interstitial hydrogen near the interface between SiO2 and Si(110), 0.1 Å into Si from interface 2, 2 Si bonds at q = +1, 1 Si bonds at q = -1
functional: HISS
remark: one site in one model; a metastable level in HSE06; the same calculation in HSE06 missed its lab check
thermodynamic transition level ε(0/-1) relative to the Si valence band maximum: 0.83 eV